Calculations on SnHfZn2O6 (R3) with MACE-MPA-0 (machine-learned potential) yield a stiffness matrix element C44 of 78.17 GPa, a Hill-averaged Poisson ratio of 0.250, a longitudinal wave velocity of the polycrystalline aggregate of 5.691 km s⁻¹, a polycrystalline transverse sound velocity of 3.286 km s⁻¹ and a Θ_D (elastic) of 475.6 K.
With PET-OMat-S (machine-learned potential), we obtain for MgCdSe2 (P3m1) a stiffness matrix element C44 of 14.43 GPa.
With PET-OMat-S (machine-learned potential), we obtain for MoWCr2N4 (P3m1) a stiffness matrix element C44 of 176.2 GPa, a Hill-averaged Poisson ratio of 0.231, a longitudinal wave velocity of the polycrystalline aggregate of 7.392 km s⁻¹, a polycrystalline transverse sound velocity of 4.370 km s⁻¹ and a Θ_D (elastic) of 685.6 K.
Calculations on AlSnCoRu (P4mm) with MACE-MPA-0 (machine-learned potential) yield a stiffness matrix element C44 of 81.56 GPa, a Hill-averaged Poisson ratio of 0.298, a longitudinal wave velocity of the polycrystalline aggregate of 5.637 km s⁻¹, a polycrystalline transverse sound velocity of 3.025 km s⁻¹ and a Θ_D (elastic) of 414.0 K.